Within r²SCAN+rVV10, a wurtzite Al0.67Sc0.33N(0001) capacitor with short-circuited Pt(111) electrodes (8 cation planes thick, ordered alloy with zigzag chains of the rarer cation, fcc Pt strained to fit the film, abrupt single-domain model, polarized from bottom to top, with one added H atom in the layer of cation plane 6 from the bottom, one per 55 Å², neutral cell, planes counted from the interface that the polarization points away from) (remark: not checked against measurements) is found to have a mean QTAIM charge of the cations in cation plane 7 of 2.22 e and a mean QTAIM charge of the cations in cation plane 8 of 2.18 e.